Simulation summary

formula & symmetry & system & method & result \\
\hline
Au$_{3}$In$_{4}$Sn$_{2}$ & P$\bar{3}$m1 & neutral missing Sn atom (V$_{\mathrm{Sn}}$), supercell of 36 atoms & HSEsol & density of states within about 0.4 eV of the Fermi energy 0.334 states/eV per atom \\
SrPt$_{2}$Zn$_{3}$ & P6/mmm & substitutional Zr impurity at the Sr site (Zr$_{\mathrm{Sr}}$), 1 out of 6 & r2SCAN+D3(BJ) & substitution energy E$_{sub}$ 0.50 eV \\